Calculated properties

Crystal	Symmetry	System	Functional	Remark	Surface formation energy [J/m²]
RuNi (11-20)	#156	5.3 Å film	PET-OMat-S (machine-learned potential)	-	2.59
MoCoNi2Si5	I-4m2	(100) surface, 7.5 Å film	PET-OMat-S (machine-learned potential)	-	1.62
Ni3AsS (110)	#26	9.5 Å film	PBEsol	-	1.11
AgInSTe	Cc	(010) surface, 8.6 Å film	LDA	doubtful: it includes the strain energy of another functional's geometry	0.44
VCr2 (001)	#139	12.9 Å film	PBEsol	-	3.85
ZrTi2Pt3Si3	P3m1	(11-20) surface, 6.3 Å film	TM	doubtful: it includes the strain energy of another functional's geometry	2.35
Sc2HfIr3	P4/mmm	(110) surface, 6.6 Å film	PBEsol	-	2.05
Ni4CuAl5 (101)	#123	8.5 Å film	optB88-vdW	doubtful: it includes the strain energy of another functional's geometry	2.28
Ti4Nb3 (110)	#139	6.9 Å film	PBEsol	-	2.09
BaCo2F6 (11-20)	#162	5.3 Å film	PBEsol	-	0.39
NaSO2 (001)	#13	8.6 Å film	MACE-MPA-0 (machine-learned potential)	-	0.29
Rh4Co (001)	#12	5.6 Å film	SOGGA	doubtful: it includes the strain energy of another functional's geometry	2.97
Sn5Te6	C2/m	(110) surface, 6.2 Å film	HSEsol	doubtful: it includes the strain energy of another functional's geometry	0.21
AuBi2Sb (10-10)	#166	7.4 Å film	PET-OMAD-S (machine-learned potential)	-	0.44
SrAuAg (11-20)	#187	9.4 Å film	LDA	-	1.16
YGe2NbO6	Amm2	(010) surface, 9.3 Å film	SOGGA	doubtful: it includes the strain energy of another functional's geometry	0.60
La3Ga2Ge4 (010)	#12	8.5 Å film	PBEsol	-	0.86
Fe5Al4Si (110)	#123	4.0 Å film	r²SCAN	-	1.66
Cr5Co (100)	#65	5.9 Å film	MEAM (force field)	-	1.94
Sc2ZrO	P63/mmc	(10-10) surface, 8.2 Å film	vdW-DF3-opt1	doubtful: it includes the strain energy of another functional's geometry	1.80
Cs2CuAuCl6	I4/mmm	(100) surface, 7.1 Å film	r²SCAN	-	0.15
ZrCo4Ge6 (100)	#121	9.2 Å film	LDA	doubtful: it includes the strain energy of another functional's geometry	2.15
TiTa6W5 (001)	#71	6.8 Å film	EAM (force field)	-	2.29
Ir2Si (111)	#225	12.9 Å film	r²SCAN	-	2.28
SnCoGe (110)	#216	18.7 Å film	rMS-RPBEl	doubtful: it includes the strain energy of another functional's geometry	1.03
ZrNb3C2N2 (110)	#123	11.1 Å film	PET-OMat-S (machine-learned potential)	-	1.06
TiCuB (001)	#63	6.0 Å film	LDA	doubtful: it includes the strain energy of another functional's geometry	3.27
FeAuZn (110)	#129	8.3 Å film	HSE06	doubtful: it includes the strain energy of another functional's geometry	1.13
ScAgSe2 (100)	#19	7.9 Å film	r²SCAN+D3(BJ)	doubtful: it includes the strain energy of another functional's geometry	0.62
Li3UO4 (100)	#139	8.9 Å film	MACE-MPA-0 (machine-learned potential)	-	0.46
SrMg2Au	Cmcm	(110) surface, 4.1 Å film	MACE-MPA-0 (machine-learned potential)	-	0.60
ordered In0.75Ga0.25As0.25Sb0.75 (11-20)	#160	4.5 Å film	SevenNet-l3i5 (machine-learned potential)	-	0.29